compound  system  theory  mean distance from Li to 4 N neighbours (for the defect's Li) [Å]
GaN (gallium(III) nitride)  Li_Ga–Sc_Ga complex, charge state -2, Cs symmetry  PBEsol at r2SCAN's lattice  2.025